DFT results

(001)-oriented Mn₂Co surface (Imma) by r2SCAN meta-GGA → energy of oxygen adsorption with the regularized-restored SCAN (r²SCAN) functional -1.165 eV
(111)-oriented antifluorite Rh₂As surface by r2SCAN meta-GGA → energy of oxygen adsorption with the regularized-restored SCAN (r²SCAN) functional 1.90 eV, energy of carbon adsorption with the regularized-restored SCAN (r²SCAN) functional 3.91 eV, difference in adsorption energies (C minus O) at the r²SCAN level 2.002 eV
(310)-oriented Mn₄FeC₂ surface (C2) by r2SCAN meta-GGA → energy of oxygen adsorption with the regularized-restored SCAN (r²SCAN) functional -1.335 eV
(102)-oriented WGe₂ surface (Pnma), slab: large by r2SCAN meta-GGA → energy of oxygen adsorption with the regularized-restored SCAN (r²SCAN) functional -0.92 eV, E_ads of OH (r2SCAN) -0.82 eV, r2SCAN adsorption energy of O relative to that of OH -0.10 eV
(0001)-oriented Ru₂Pt surface (P6₃/mmc), slab: large by r2SCAN meta-GGA → energy of oxygen adsorption with the regularized-restored SCAN (r²SCAN) functional -0.81 eV, E_ads of CO (r2SCAN) -2.08 eV, r2SCAN adsorption energy of O relative to that of CO 1.265 eV
(110)-oriented TiTaTc₂ surface (Fm3̄m) by r2SCAN meta-GGA → energy of oxygen adsorption with the regularized-restored SCAN (r²SCAN) functional -2.409 eV
Mg₅Al₂ (Ibam) by r2SCAN meta-GGA → energy of oxygen adsorption with the regularized-restored SCAN (r²SCAN) functional -2.035 eV
NbNiAs (Pnma), (210) surface by r2SCAN meta-GGA → energy of oxygen adsorption with the regularized-restored SCAN (r²SCAN) functional -0.85 eV, energy of nitrogen adsorption with the regularized-restored SCAN (r²SCAN) functional -0.52 eV, difference in adsorption energies (N minus O) at the r²SCAN level 0.322 eV